formula  space group  case  theory  remark  result
trigonal Zr2NbCN2 (10-10) surface  #164  t_film = 11.1 Å  SOGGA  -  density of states within about 0.2 eV of the Fermi level 0.397 states/eV per atom
orthorhombic Ca2Ni2Zn (100) surface  #71  t_film = 4.1 Å  DFT-PBEsol  -  density of states within about 0.2 eV of the Fermi level 0.574 states/eV per atom
tetragonal V5Cr3  #123  -  r2SCAN+rVV10  -  density of states within about 0.2 eV of the Fermi level 1.180 states/eV per atom
rhombohedral La2SbSe  #166  -  DFT-r2SCAN  -  density of states within about 0.2 eV of the Fermi level 0.430 states/eV per atom; mean Fermi velocity 5.724 10⁵ m/s
hexagonal Ir  #194  -  r2SCAN+SOC  -  density of states within about 0.2 eV of the Fermi level 0.985 states/eV per atom; mean Fermi velocity 5.317 10⁵ m/s
hexagonal SrIn5  #191  -  r2SCAN+SOC  -  density of states within about 0.2 eV of the Fermi level 0.466 states/eV per atom
monoclinic K2OsBr6 (001) surface  #12  t_film = 11.9 Å  optPBE-vdW  -  density of states within about 0.2 eV of the Fermi level 0.666 states/eV per atom; spin polarisation near the Fermi level -99.92 %; largest spin moment on one atom 1.426 μB
rhombohedral CaPdZnGa (11-20) surface  #160  t_film = 8.7 Å  mBEEF  -  density of states within about 0.2 eV of the Fermi level 0.634 states/eV per atom
ScPdIn2  -  (001) film, thickness ≈ 11 Å, indices referred to the ordered cell, Sn substituted for the outermost In  DFT-HSE06  -  density of states within about 0.2 eV of the Fermi level 0.627 states/eV per atom
TaAu2Cu  -  (110) film, thickness: approx. 8 Å  DFT-r2SCAN  -  density of states within about 0.2 eV of the Fermi level 0.659 states/eV per atom
orthorhombic Au2InSn (100) surface  #59  t_film = 6.4 Å  DFT-r2SCAN  doubtful  density of states within about 0.2 eV of the Fermi level 0.469 states/eV per atom
Zr3TaN2  Cmcm  (100) surface, 11.4 Å film  r2SCAN+D3(BJ)-ATM  -  density of states within about 0.2 eV of the Fermi level 0.636 states/eV per atom
tetragonal YIr2P2 (100) surface  #129  t_film = 6.1 Å  r2SCAN+D3(BJ)-ATM  -  density of states within about 0.2 eV of the Fermi level 0.489 states/eV per atom
orthorhombic Mg2InBi  #59  -  PBEsol+D3(BJ)  doubtful  density of states within about 0.2 eV of the Fermi level 0.420 states/eV per atom
Mg2Ga  P-62m  (10-10) surface, 6.7 Å film  DFT (LDA)  doubtful  density of states within about 0.2 eV of the Fermi level 0.342 states/eV per atom
monoclinic TiS2  #12  sheet, 2-layer  DFT (LDA)  -  density of states within about 0.2 eV of the Fermi level 0.177 states/eV per atom
orthorhombic BaPtPdAl2  #67  -  DFT-HSE06  -  density of states within about 0.2 eV of the Fermi level 0.534 states/eV per atom
tetragonal RuPtNi2 (110) surface  #123  t_film = 11.2 Å  DFT (LDA)  -  density of states within about 0.2 eV of the Fermi level 1.370 states/eV per atom
rhombohedral BaPtZnIn (11-20) surface  #160  t_film = 6.7 Å  r2SCAN+SOC  -  density of states within about 0.2 eV of the Fermi level 0.438 states/eV per atom
Ti4MoCo3  P4/mmm  (110) surface, 4.3 Å film  HSE12  doubtful  density of states within about 0.2 eV of the Fermi level 0.457 states/eV per atom
LaIrIn4  Pmma  (001) surface, 7.4 Å film  r2SCAN+SOC  -  density of states within about 0.2 eV of the Fermi level 0.613 states/eV per atom
Ti2TaNi2Al5  P4/mbm  (101) surface, 7.1 Å film  DFT-r2SCAN  -  density of states within about 0.2 eV of the Fermi level 0.743 states/eV per atom
orthorhombic TaSn2 (100) surface  #70  t_film = 8.4 Å  DFT-r2SCAN  -  density of states within about 0.2 eV of the Fermi level 0.598 states/eV per atom
orthorhombic Zr5TiZn6 (010) surface  #65  t_film = 6.9 Å  BEEF-vdW  doubtful  density of states within about 0.2 eV of the Fermi level 0.992 states/eV per atom